DFT results

Boltzmann equation in r2SCAN+U+rVV10 predicts that alpha-V₂CuO₆ in P1̄, triclinic (remark: without scattering by spins) has a smallest principal value of the r2SCAN+U+vdW lattice thermal conductivity tensor at room temperature of 3.33 W/mK, a r2SCAN+U+vdW anisotropy of κ_lat at room temperature (max/min over directions) of 2.33 and an average lattice thermal conductivity at room temperature (dispersion-corrected r2SCAN+U) of 5.62 W/mK.